First-principles data

Crystal  Symmetry  Method  Remark  Bulk/shear modulus ratio  vl [km s⁻¹]  Shear sound velocity [km s⁻¹]  Mean acoustic wave velocity [km s⁻¹]  Debye temperature [K]  Theoretical minimum κL [W m⁻¹ K⁻¹]
CaAg4Sb2  R-3m  r2SCAN  metallic, and in good metals electrons carry most of the heat  4.04  3.23  1.39  1.57  166  0.42